Zn$_{0.4375}$Cd$_{0.5625}$Se$_{0.75}$Te$_{0.25}$/InP heterostructure, (110) orientation, at the in-plane lattice constant of InP | HSE06 + SOC (remark: this method failed a lab check: barrier for electrons) | electron barrier from the first layer into the second: -0.034 eV
trigonal La$_{2}$O$_{3}$(01-11) on orthorhombic GeSe(100) | r2SCAN+rVV10 | work of separation: 0.65 J/m² | shortest distance across: 1.87 Å | interface dipole: -1.33 eV
Cu(111) on YOF(0001) (rhombohedral oxyfluoride structure) | r2SCAN+rVV10 (remark: this method failed a lab check: a work of adhesion's change between two substrates) | work of separation: 0.48 J/m² | work of adhesion (at most twice the metal's surface energy): 0.48 J/m² | contact angle: 138 degrees
Mo-terminated A15-type Mo$_{3}$Si(001) with a Fe(110) overlayer | r2SCAN+rVV10 | work of separation: 3.82 J/m² | work of adhesion (at most twice the metal's surface energy): 3.82 J/m² | contact angle: 70 degrees | spacing: -0.11 Å
Fm-3m ZrO2(111), distorted by relaxation, on P63/mmc Ru(0001) | r2SCAN+rVV10 (remark: it rests on a soft mode; an idealized interface; this method failed its lab check) | inverse interface capacitance with relaxed ions: -0.4 m²/F | added equivalent oxide thickness with relaxed ions: -0.1 Å
cubic Ra(100) on cubic AlAs(110) | r2SCAN+rVV10 (remark: this method failed a lab check: work of separation) | work of separation: 1.01 J/m²
Nb$_{3}$Au$_{2}$/Ge(111) stack | r2SCAN | interface energy: 0.35 J/m²
La$_{0.9}$Sn$_{0.1}$O$_{1.55}$ on top of GaN | r2SCAN with hybrid band edges (remark: a learned potential made the glass) | hole barrier: 0.354 eV
Ti$_{0.6}$Al$_{0.4}$O$_{1.8}$ on top of SiGe | r2SCAN with hybrid band edges (remark: a learned potential made the glass; this method failed its lab check) | electron barrier: 0.784 eV | hole barrier: 3.682 eV
Ni3Si on ZnSe(001) | r2SCAN with HSE06 band edges (remark: this method failed its lab check) | electron barrier: 0.92 eV | hole barrier: 1.37 eV
F-43m InAs(100) on F-43m CdSe(100), fit 3 | r2SCAN+rVV10 with HSE06 band edges (remark: this method missed its lab check) | conduction offset (film less substrate): -0.56 eV
cubic NdCd(110) on orthorhombic Sr$_{2}$PdO$_{3}$(001) | r2SCAN+rVV10 | shortest distance across: 2.23 Å | interface dipole: 1.28 eV
cubic LiH(100)/tetragonal HfO$_{2}$(001) heterojunction | r2SCAN+rVV10 with HSE06 band edges | valence offset (film less substrate): 2.42 eV | conduction offset (film less substrate): 0.07 eV
WSi2 on Si(001), with segregated Ga | r2SCAN | interface energy: 1.64 J/m²
tetragonal AgGaTe$_{2}$(110) on SiC(110) [F-43m] | r2SCAN+rVV10 | work of separation: 1.19 J/m² | shortest distance across: 2.02 Å | interface dipole: -0.45 eV
NbB2 on AlGaN2(0001) | r2SCAN with HSE06 band edges (remark: this method failed its lab check) | electron barrier: 2.61 eV | hole barrier: 1.57 eV
Mo$_{2}$N/ZnTe(110) stack | r2SCAN with HSE06 band edges (remark: this method failed its lab check) | electron barrier: 1.21 eV | hole barrier: 0.75 eV
Al0.8125Ga0.1875As/GaAs0.8125P0.1875 on GaAs(001) | HSE06 + SOC | electron barrier from the first layer into the second: -0.091 eV | hole barrier from the first layer into the second: -0.416 eV | calculated first layer's gap: 1.967 eV | calculated second layer's gap: 1.459 eV
I4/mmm MoSi2(110) on I4/mmm BaO2(001) | r2SCAN+rVV10 | shortest distance across: 1.86 Å | interface dipole: 1.16 eV
orthorhombic Ag$_{3}$Sn(100) on hexagonal LiO(0001) | r2SCAN+rVV10 (remark: this method failed a lab check: work of separation) | work of separation: 0.56 J/m²
tetragonal Ga$_{2}$AsP(100) [zincblende (110)]/tetragonal ZnGeAs$_{2}$(110) heterojunction | HSE06 (remark: not checked against measurements) | valence offset (film less substrate): -0.27 eV | conduction offset (film less substrate): 0.45 eV
cubic TaC(100) on cubic TaN(100) | r2SCAN+rVV10 | work of separation: 3.56 J/m² | shortest distance across: 2.23 Å | contact potential: 0.49 eV
tetragonal InGaAs$_{2}$(001) [zincblende (100)] on tetragonal RbN$_{3}$(112) | r2SCAN+rVV10 | work of separation: 0.47 J/m² | shortest distance across: 2.17 Å | interface dipole: 2.07 eV
cubic MgS(100)/orthorhombic BaAu$_{2}$P$_{4}$(111) heterojunction | r2SCAN+rVV10 with HSE06 band edges | valence offset (film less substrate): -1.78 eV | conduction offset (film less substrate): 1.29 eV